[r2SCAN meta-GGA] Au(H) Σ11 (113)/[1-10] symmetric tilt grain boundary, fcc Au host with H at the boundary, most stable interstitial site, solute coverage of 1 atom per 0.71 nm² (remark: this method missed its lab check): impurity segregation energy, bulk Au interstitial site as zero (negative = exothermic segregation) = -0.24 eV